Computed values

Within HSE06-D3(BJ)//r2SCAN+rVV10 with a ωB97M-V cluster correction, the etch step (*CH2)(*O)2SiF + HF(g) → (*CH2)(*O)SiF2 + *OH (HF breaking the Si-O back bond; CH2 in place of one of the site's O neighbours) on hydroxylated α-cristobalite SiO2(101) (4.9 OH/nm², single silanols) (simulation cell of 1.63 nm²) (remark: not checked against measurements) is found to have a binding energy of the reactant to the surface (negative if bound) of -0.69 eV and an E(product) − E(separated reactants) of 0.18 eV.
Within ωB97M-V//r2SCAN+rVV10, the ligand transfer O* + Hacac → O-H* + acac*, which hands acac to a top Y atom (originally bonded to 5 O) on clean bixbyite Y2O3(111) (surface area of 1.94 nm² per cell) (remark: not checked against measurements) is found to have an initial-state adsorption energy E_ads (negative values indicate binding) of -1.73 eV, an E(product) − E(separated reactants) of -2.73 eV and a reaction energy (from the separated reactants to the product, in the surface's lowest form found) of -3.45 eV.
Within rev-vdW-DF2//r2SCAN+rVV10, the reaction PH3(g) → PH2* + H* (dissociative adsorption) at the two atoms of one dimer (bare Ge and bare Ge) on bare Si(001)-2×1 surface (A = 2.36 nm² per surface cell) (remark: not checked against measurements; the adsorbed state is at another site) is found to have a binding energy before reaction (negative if bound) of -1.13 eV.
The etch step (*Ge)2GeCl2 + HCl(g) → (*Ge)GeCl3 + *GeH (HCl breaking the Ge-Ge back bond; once the site has reacted with 1 Cl2) on dimer-reconstructed Ge(100)-(2×1) surface with each dimer atom capped by one Cl (surface area of 1.28 nm² per cell) was studied in RPBE//r2SCAN+rVV10 (remark: not checked against measurements; includes the strain of a crowded layer), where its initial-state adsorption energy E_ads (negative values indicate binding) equals 0.07 eV and its E(product) − E(separated reactants) equals 0.13 eV.
The reaction Hf(NMe2)4 → Hf(NMe2)3* + NMe2* (dissociative adsorption) on bare monoclinic HfO2(-111) (1.31 nm² cell) was studied in HSE06-D3(BJ)//r2SCAN+rVV10 (remark: not checked against measurements), where its binding energy before reaction (negative if bound) equals -4.05 eV and its energy change from the separated reactants to the product, at the best site located equals -4.40 eV.
Within RPBE//r2SCAN+rVV10, the etch step (*Si)2(*SiF)Si• + COF2(g) → (*Si)2(*SiF)SiF + COF(g) (the dangling bond taking F from COF2) on dimer-reconstructed Si(100)-(2×1) surface with each dimer atom capped by one F (surface area of 1.18 nm² per cell) (remark: not checked against measurements) is found to have an initial-state adsorption energy E_ads (negative values indicate binding) of 0.15 eV, an E_rxn, isolated reactants to isolated products of -0.36 eV, a ΔE from separated reactants to adsorbed products, prior to desorption of -0.16 eV and a desorption energy of the volatile product of -0.21 eV.
Within HSE06-D3(BJ)//r2SCAN+rVV10, the reaction NH2(g) + H* → NH3(g) (abstraction by a radical) at a surface Si atom on 4H-SiC(0001) covered by adsorbed hydrogen (in-plane supercell area of 0.98 nm²) (remark: not checked against measurements) is found to have an initial-state adsorption energy ΔE_ads (negative if energetically favourable) of -0.14 eV, an E(separated products) − E(separated reactants) of -0.91 eV, a reaction energy ΔE_r before product desorption, referenced to the separated reactants of -1.06 eV and an E_des of the gas-phase product of 0.15 eV.
The reaction N-H* + Ta(NtBu)(NEt2)3 → N-Ta(NtBu)(NEt2)2* + HNEt2 (first ligand exchange) on β-phase Si3N4(0001) with surface group densities of 6.0 nm⁻² (NH2) and 6.0 nm⁻² (NH) (A = 1.50 nm² per surface cell) was studied in HSE06-D3(BJ)//r2SCAN+rVV10 (remark: not checked against measurements), where its binding energy before reaction (negative if bound) equals -1.06 eV, its energy of reaction between isolated reactants and isolated products equals -0.83 eV, its reaction energy ΔE, separated reactants → separated products, at the most favorable site found equals -0.93 eV and its energy of the adsorbed products relative to the separated reactants, before desorption equals -0.24 eV.
Within HSE06-D3(BJ)//r2SCAN+rVV10, the etch step *Ti + *OH + HCl(g) → *Ti-Cl + H2O(g) (HCl turning OH into H2O, with its Cl going to Ti; once the site has reacted with 1 HCl) on adsorbate-free, TiO2-terminated (001) slab of tetragonal SrTiO3 (surface area of 1.21 nm² per cell) (remark: not checked against measurements) is found to have an initial-state adsorption energy E_ads (negative values indicate binding) of -0.94 eV, an E_rxn, isolated reactants to isolated products of 0.14 eV, a ΔE_rxn (separated reactants → separated products, most favourable site found) of -0.10 eV and a ΔE from separated reactants to adsorbed products, prior to desorption of -1.09 eV.
The etch step CH2F2(g) → CH2F (on 1 O) + F (on 1 Zr) (CH2F2 breaking its C-F bond) on clean monoclinic ZrO2(-111) surface (simulation cell of 1.33 nm²) was studied in r2SCAN+rVV10 (remark: not checked against measurements), where its binding energy of the reactant to the surface (negative if bound) equals -0.84 eV and its E(product) − E(separated reactants) equals -2.13 eV.
The ligand transfer F* + Al(CH3)3 → CH3* + AlF(CH3)2, which hands CH3 to a top Al atom (originally bonded to 6 F) on (01-12) surface of α-AlF3 at its hexacoordinate site (surface area of 1.92 nm² per cell) was studied in HSE06-D3(BJ)//r2SCAN+rVV10 (remark: not checked against measurements), where its initial-state adsorption energy E_ads (negative values indicate binding) equals -1.82 eV, its E_rxn, isolated reactants to isolated products equals -0.04 eV, its ΔE from separated reactants to adsorbed products, prior to desorption equals -1.95 eV and its desorption energy of the volatile product equals 1.91 eV.
Within HSE06-D3(BJ)//r2SCAN+rVV10, the etch step CH3Cl(g) → CH3 (on 1 O) + Cl (on 2 In) (CH3Cl breaking its C-Cl bond) on clean bixbyite In2O3(111) surface (simulation cell of 1.78 nm²) (remark: not checked against measurements) is found to have a binding energy of the reactant to the surface (negative if bound) of -0.80 eV and an E(product) − E(separated reactants) of -1.94 eV.